Simulation summary

L12 TiCo3, (001) in-plane biaxial strain of -1.5% by MEAM (force field) -> lowest zone-center optical phonon frequency (negative if imaginary) 171.7 cm^-1
SrBi2O6 (P-31m) by HSE06 -> theoretical direct gap E_g,dir 3.055 eV
CdI2-type SiS2 (No. 164), (0001) in-plane biaxial strain of +1.5% by LDA -> strain energy E_s 5.975 meV per atom, mean in-plane normal stress in the tension-positive convention 3.560 GPa
GeSi6C (R3m), +1.6% uniaxial strain along [1-100] by PET-OMat-S (machine-learned potential) -> lowest zone-center optical phonon frequency (negative if imaginary) 86.47 cm^-1
Ti2MoSi6 (No. 21), at the lattice parameters of W2MoSi6 by LDA -> density of states N(E) averaged over approximately E_F ± 0.2 eV 0.298 states/eV per atom
InGa4PBi4 (No. 160), at the lattice parameters of InGa4PSb4 by PBEsol -> density of states N(E) averaged over approximately E_F ± 0.2 eV 0.126 states/eV per atom
MnRh2 (No. 12), at the lattice parameters of MnPd2 by r²SCAN -> average nearest-neighbor distance ⟨d_NN⟩ 2.702 Å, average of the 12 shortest interatomic distances from the Rh site 2.768 Å
Pb2TeI2 (No. 166) by PBE0+SOC -> theoretical E_gap 1.74 eV